[r²SCAN+rVV10] hydroxylated bixbyite In2O3(111), with 3.4 bridging OH per nm², reaction O-InMe2* + O3 → O-InMe(OOOMe)* (oxidant's insertion; following O-H* + InMe3 → O-InMe2* + CH4; the grafted In is bonded to one O and one OH of the surface), 1.78 nm² cell (remark: not checked against measurements; a barrierless path may exist; one determinant describes ozone poorly; the saddle may be that of another motion; the surface has already gained unpaired spins): energy barrier measured from the adsorbed state = 0.16 eV